Formula	System	Functional	Remark	Result
Al–I scission step Al(C5H7O2)I* → Al(C5H7O2)* + I* (C5H7O2 = acetylacetonate) on Al/Sc-terminated Al3Sc(111)	acac: acetylacetonate	optB88-vdW//rev-vdW-DF2	the same calculation in rev-vdW-DF2 missed its lab check	Ea from the adsorbed reactant 0.39 eV
the reaction CH3C(CH3)NC* → CH3C(CH2)NC* + H* on Ni/Si-terminated NiSi(111)	-	rev-vdW-DF2	this method missed its lab check	Ea from the adsorbed reactant 1.49 eV
surface reaction Hf(N(CH3)2)4(ads) → Hf(N(CH3)2)3(ads) + N(CH3)2(ads) on HfN(100) with mixed Hf/N termination	-	optB88-vdW//rev-vdW-DF2	the same calculation in rev-vdW-DF2 missed its lab check; the program warned about an electronic state	Ea from the adsorbed reactant 0.63 eV; transition-state level on the energy profile, with the gas-phase reactant as zero -2.85 eV
loss of one H atom from adsorbed H2O to the Al/Ni-terminated NiAl(110) surface, leaving OH* and H*	-	r2SCAN+rVV10//rev-vdW-DF2	the same calculation in rev-vdW-DF2 missed its lab check	Ea from the adsorbed reactant 0.60 eV; transition-state level on the energy profile, with the gas-phase reactant as zero -0.04 eV
the reaction AlH(Me-amd)* → AlH* + Me-amd* on Al-terminated θ-CuAl2(001)	Me-amd: N,N'-dimethylacetamidinate	RPBE//rev-vdW-DF2	-	Ea from the adsorbed reactant 0.26 eV
reaction NiCp(NO)* → Ni(NO)* + (Cp)* on Si-terminated NiSi2(111)	-	RPBE//rev-vdW-DF2	-	Ea from the adsorbed reactant 0.17 eV; transition-state level on the energy profile, with the gas-phase reactant as zero -0.02 eV
reaction Me-amd* → CH3NC(CH3)NCH2* + H* on Ru/Si-terminated CsCl-type RuSi(110)	Me-amd: N,N'-dimethylacetamidinate	rev-vdW-DF2	this method missed its lab check	Ea from the adsorbed reactant 1.06 eV
SiClI* dissociation to SiI* + Cl* on Si-terminated PtSi(011) (cell axes ordered b < a < c)	-	rev-vdW-DF2	this method missed its lab check	Ea from the adsorbed reactant 0.36 eV
splitting of CH3CH2C(C)(O)CHCC* into co-products CH3CH2C(C)O* and CHCC* on the (10-15) face of ruthenium	-	RPBE//rev-vdW-DF2	-	Ea from the adsorbed reactant 0.88 eV
bond scission of adsorbed SiClN(CH3)2 that gives N(CH3)2* and SiCl* on Si-terminated MoSi2(112) with the tetragonal crystal structure	-	r2SCAN+rVV10//rev-vdW-DF2	the same calculation in rev-vdW-DF2 missed its lab check	Ea from the adsorbed reactant 0.22 eV
the reaction CH3C(CH)CH2* → CH3C(CH)CH* + H* on Si-terminated Mo3Si(110)	-	RPBE//rev-vdW-DF2	-	Ea from the adsorbed reactant 0.56 eV
cyclo[CH(SiCl2)CHCHCHCH](ads) → cyclo[CH(SiCl)CHCHCHCH](ads) + Cl(ads) over Si-terminated CoSi2 (111)	-	RPBE//rev-vdW-DF2	-	Ea from the adsorbed reactant 0.26 eV
dissociation of adsorbed AlClI2 into AlClI* and I* on Al-terminated Al3Ta(110)	-	optB88-vdW//rev-vdW-DF2	the same calculation in rev-vdW-DF2 missed its lab check	Ea from the adsorbed reactant 0.35 eV; transition-state level on the energy profile, with the gas-phase reactant as zero -2.17 eV
reaction Mo(PhMe)* → Mo* + PhMe* on Mo(110)	-	rev-vdW-DF2	this method missed its lab check	Ea from the adsorbed reactant 0.41 eV
dissociation of adsorbed CH3N(C)CH2CNCH3 into adsorbed CH3N(C)CH2CNCH2 and H on Ni(111)	-	r2SCAN+rVV10//rev-vdW-DF2	the same calculation in rev-vdW-DF2 missed its lab check	Ea from the adsorbed reactant 1.21 eV
splitting of IrH(PF3)2* into co-products IrH(PF3)* and PF3* on the (111) face of iridium	-	optB88-vdW//rev-vdW-DF2	the same calculation in rev-vdW-DF2 missed its lab check; the saddle has no imaginary mode on a rigid slab	Ea from the adsorbed reactant 0.41 eV